Simulation summary

PBEsol predicts that Co-site Li (LiCo) in full-Heusler Co2FeAl (1 of 16 replaced) has an average DOS within approximately ±0.4 eV of the Fermi level of 0.471 states/eV per atom, a spin polarisation in the vicinity of the Fermi level of -10.27 %, a net spin magnetization integrated over the cell of 37.7 Bohr magnetons and a maximum site-projected spin moment of 2.681 Bohr magnetons.